Computed values

With r2SCAN, we obtain for EuF6Si [R-3m, rhombohedral] a Si–F nearest-neighbor distance of 1.69 angstrom and a Eu–F nearest-neighbor distance of 2.67 angstrom.
With r2SCAN, we obtain for FePd2Pt8 [C2/m, monoclinic] a Fe–Pt nearest-neighbor distance of 2.69 angstrom, a shortest Pt–Pt distance of 2.71 angstrom and a Pd–Pt nearest-neighbor distance of 2.75 angstrom.
Calculations on HfTaNiSi2 [C2/m] with r2SCAN yield a Ni–Si nearest-neighbor distance of 2.23 angstrom, a Ta–Si nearest-neighbor distance of 2.64 angstrom and a Hf–Si nearest-neighbor distance of 2.65 angstrom.
With r2SCAN, we obtain for Cr3Na3Se8Si [R-3m, rhombohedral] a Si–Se nearest-neighbor distance of 2.49 angstrom, a Cr–Se nearest-neighbor distance of 2.55 angstrom and a Na–Se nearest-neighbor distance of 2.97 angstrom.
With r2SCAN+rVV10, we obtain for ordered Hg0.8Cd0.2Se [I-4m2, tetragonal] a Cd–Se nearest-neighbor distance of 2.64 angstrom and a Hg–Se nearest-neighbor distance of 2.66 angstrom.
Calculations on CuFe2Pt [Cmmm, orthorhombic] with r2SCAN yield a shortest Fe–Fe distance of 2.58 angstrom and a Pt–Cu nearest-neighbor distance of 2.58 angstrom.
With r2SCAN+rVV10, we obtain for Rb8O2Cl3 [C2/m] a Rb–O nearest-neighbor distance of 2.63 angstrom and a Rb–Cl nearest-neighbor distance of 3.14 angstrom.
Calculations on Br3Ca2Cl4Rb3 [Immm, orthorhombic] with r2SCAN+rVV10 yield a Ca–Cl nearest-neighbor distance of 2.65 angstrom, a Ca–Br nearest-neighbor distance of 2.81 angstrom, a Rb–Cl nearest-neighbor distance of 3.18 angstrom and a Rb–Br nearest-neighbor distance of 3.56 angstrom.
Calculations on Ta5TiW6 [Immm, orthorhombic] with r2SCAN yield a Ta–W nearest-neighbor distance of 2.77 angstrom and a Ti–W nearest-neighbor distance of 2.78 angstrom.
With r2SCAN, we obtain for Al3Ti5Zr [P63/mcm, hexagonal] a Ti–Al nearest-neighbor distance of 2.60 angstrom, a shortest Ti–Ti distance of 2.82 angstrom and a shortest Zr–Zr distance of 2.82 angstrom.
Calculations on KO4SeTl [Cmcm, orthorhombic] with r2SCAN yield a Se–O nearest-neighbor distance of 1.64 angstrom, a K–O nearest-neighbor distance of 2.73 angstrom and a Tl–O nearest-neighbor distance of 2.82 angstrom.
With r2SCAN+rVV10, we obtain for Sr8ZnBi5 [I-4] a Sr–Bi nearest-neighbor distance of 3.34 angstrom and a Sr–Zn nearest-neighbor distance of 3.46 angstrom.
Calculations on Co2In3La7 [Cmmm, orthorhombic] with r2SCAN yield a La–Co nearest-neighbor distance of 2.57 angstrom, a shortest In–In distance of 3.46 angstrom and a La–In nearest-neighbor distance of 3.47 angstrom.
Calculations on Ti2InAl [Pmmn] with r2SCAN yield a shortest Ti–Ti distance of 2.83 angstrom, a Ti–Al nearest-neighbor distance of 2.85 angstrom and an In–Al nearest-neighbor distance of 2.89 angstrom.
Calculations on CdRhZr4 [P4/mmm, tetragonal] with r2SCAN yield a Zr–Rh nearest-neighbor distance of 2.85 angstrom and a Zr–Cd nearest-neighbor distance of 3.10 angstrom.
With r2SCAN, we obtain for FeSi-type OsSi [P213] an Os–Si nearest-neighbor distance of 2.37 angstrom.
With r2SCAN+U, we obtain for CrO6SeY [P-31c, trigonal] a Se–O nearest-neighbor distance of 1.80 angstrom, a Cr–O nearest-neighbor distance of 1.97 angstrom and an Y–O nearest-neighbor distance of 2.29 angstrom.
Calculations on N2PdSe [Cmcm, orthorhombic] with r2SCAN+rVV10 yield a shortest N–N distance of 1.09 angstrom and a Pd–Se nearest-neighbor distance of 2.49 angstrom.
With r2SCAN+rVV10, we obtain for BaHf4Se8 [R-3m, rhombohedral] a Hf–Se nearest-neighbor distance of 2.65 angstrom and a Ba–Se nearest-neighbor distance of 3.18 angstrom.
With r2SCAN, we obtain for Au2CaGe [Pnma, orthorhombic] an Au–Ge nearest-neighbor distance of 2.60 angstrom and a Ca–Au nearest-neighbor distance of 3.08 angstrom.
Calculations on RbCuTeSe3 [P21/m] with r2SCAN+rVV10 yield a Cu–Se nearest-neighbor distance of 2.43 angstrom, a Te–Se nearest-neighbor distance of 2.69 angstrom and a Rb–Se nearest-neighbor distance of 3.39 angstrom.
Calculations on Ga3PtRu2Sc3 [P-62m, hexagonal] with r2SCAN yield a Ru–Ga nearest-neighbor distance of 2.60 angstrom, a Pt–Ga nearest-neighbor distance of 2.61 angstrom and a Sc–Ru nearest-neighbor distance of 2.78 angstrom.
With r2SCAN+rVV10, we obtain for Cl4Cs2I2Sn [I4/mmm, tetragonal] a Sn–Cl nearest-neighbor distance of 2.47 angstrom, a Sn–I nearest-neighbor distance of 2.82 angstrom and a Cs–Cl nearest-neighbor distance of 3.77 angstrom.
Calculations on C13H8ClCuN5O [P21/m, monoclinic] with r2SCAN+rVV10 yield a C–H nearest-neighbor distance of 1.08 angstrom, a C–O nearest-neighbor distance of 1.23 angstrom, a C–N nearest-neighbor distance of 1.30 angstrom, a Cu–N nearest-neighbor distance of 1.90 angstrom and a Cu–Cl nearest-neighbor distance of 2.23 angstrom.